{"compound": "Ca1 Co1 Ge2 Ni1", "space_group": "I-4m2", "method": "PET-OMat-S (machine-learned potential)", "volume per atom [A^3/atom]": 16.6}
{"compound": "Bi2 La3 Li3 Sb2", "space_group": "I-4", "method": "MACE-MPA-0 (machine-learned potential)", "volume per atom [A^3/atom]": 26.4}
{"compound": "Fe3Ni3Pt8In2", "space_group": "Fmm2", "method": "GGA-PBEsol", "volume per atom [A^3/atom]": 14.1}
{"compound": "Pt2NiCu3", "space_group": "C2/m", "method": "PET-OMat-S (machine-learned potential)", "volume per atom [A^3/atom]": 13.0}
{"compound": "Co1 Ta5", "space_group": "Cmmm", "method": "r2SCAN+rVV10", "volume per atom [A^3/atom]": 16.5}
{"compound": "HfTiNbSi6", "space_group": "Imm2", "method": "r2SCAN meta-GGA", "volume per atom [A^3/atom]": 14.9}
{"compound": "Al6Sb5As", "space_group": "P-62m", "method": "OFR2", "volume per atom [A^3/atom]": 22.2}
{"compound": "Fe2Au4Pd3", "space_group": "C2/m", "method": "r2SCAN+rVV10", "volume per atom [A^3/atom]": 15.4}